Rb$_3$CuAu$_2$Cl$_9$ in P$\bar{3}$m1 | r2SCAN+rVV10 | formation energy per atom: -1.30 eV per atom
CsRbMnBr$_4$ in P2$_1$/m | r2SCAN+U+rVV10 | formation energy per atom: -1.71 eV per atom
PbCdF$_6$ in R$\bar{3}$ | r2SCAN | formation energy per atom: -2.24 eV per atom
Am(BF4)3 in P63/m | r2SCAN | formation energy per atom: -3.30 eV per atom
CsMn$_2$V$_2$O$_7$Cl in Pma2 | r2SCAN+U | formation energy per atom: -2.31 eV per atom
Hf$_3$TaGa$_2$ in Fmm2 | r2SCAN | formation energy per atom: -0.44 eV per atom
CaLa$_3$Sb$_4$ in Pm$\bar{3}$m | r2SCAN+rVV10 | formation energy per atom: -1.34 eV per atom
SnF2 in Cc | r2SCAN+rVV10 | formation energy per atom: -2.41 eV per atom; vs measured: SnF2 (C2/c): formation enthalpy = -648.5 kJ/mol (298.15 K)
ZnNiMnTe3 in P21/m | r2SCAN+rVV10 | formation energy per atom: -0.36 eV per atom
Sr$_2$Ni(BO$_3$)$_2$ in C2/m | r2SCAN+U | formation energy per atom: -2.77 eV per atom
PdSeBr2 in P-1 | r2SCAN+rVV10 | formation energy per atom: -0.34 eV per atom
ZrCuZn in Immm | r2SCAN | formation energy per atom: -0.24 eV per atom
In$_2$SnSb$_3$ in Cc | r2SCAN+rVV10 | formation energy per atom: -0.03 eV per atom
hexagonal Tb(OH)$_3$ | r2SCAN | formation energy per atom: -2.12 eV per atom
TiFeRhAl in F$\bar{4}$3m | r2SCAN | formation energy per atom: -0.73 eV per atom
PbCrO$_3$ in Pm$\bar{3}$m | r2SCAN+U | formation energy per atom: -1.70 eV per atom
SrCu$_3$Sn$_2$ in C2/m | r2SCAN | formation energy per atom: -0.24 eV per atom
BiMg$_2$InO$_6$ in R3 | r2SCAN | formation energy per atom: -1.99 eV per atom
MgNi$_2$Cl$_6$ in C2/m | r2SCAN+U+rVV10 | formation energy per atom: -1.41 eV per atom
Ca$_4$RhBi in C2/c | r2SCAN | formation energy per atom: -0.61 eV per atom
NiFe$_2$I$_6$Br$_2$ in P$\bar{3}$ | r2SCAN+U+rVV10 | formation energy per atom: -0.27 eV per atom
Pd$_5$PtAg$_4$ in P4/mmm | r2SCAN | formation energy per atom: -0.05 eV per atom
CaAgZnF$_6$ in P4$_2$nm | r2SCAN | formation energy per atom: -2.65 eV per atom
Pb$_2$Hf$_3$S$_8$ in C2/m | r2SCAN+rVV10 | formation energy per atom: -1.43 eV per atom